DFT-PBE run on Sc₃Ga (Pm-3m, No. 221) finished: enthalpy of formation = -0.32 eV atom⁻¹
DFT-r2SCAN run on BeGeN₂ (Pna2₁, No. 33) finished: enthalpy of formation = -0.76 eV atom⁻¹
DFT-r2SCAN run on AgSrI (Pnma) finished: enthalpy of formation = -0.91 eV atom⁻¹
DFT-r2SCAN run on VW₂C₃ (R-3m, No. 166) finished: enthalpy of formation = -0.27 eV atom⁻¹
r2SCAN+rVV10 run on RaThBr6 (C2/c) finished: enthalpy of formation = -2.13 eV atom⁻¹
DFT-r2SCAN run on Cs₂KAs (F-43m, No. 216) finished: enthalpy of formation = -0.41 eV atom⁻¹
rev-vdW-DF2 run on ScIBr2 (C2/m) finished: enthalpy of formation = -1.60 eV atom⁻¹
DFT-r2SCAN run on Li₂MgH₄ (Imma, No. 74) finished: enthalpy of formation = -0.37 eV atom⁻¹